Crystal & Case & Theory & Remark & E_seg at the TiN fracture surface vs. a bulk WSi2 substitutional site (negative = bound) [eV] \\
\hline
Co substituting for W at the coincidence interface of tetragonal WSi2(110) with Ti-terminated TiN(111) & one impurity atom per 0.71 nm², near-coincidence match of 4:9 surface cells, in-plane rotation 0.2°, misfit accommodated by straining TiN 1.2% and 0.4% & r2SCAN meta-GGA & not checked against measurements; an idealized interface, with no sites tried inside the TiN; the conductor would break within itself first & 0.17 \\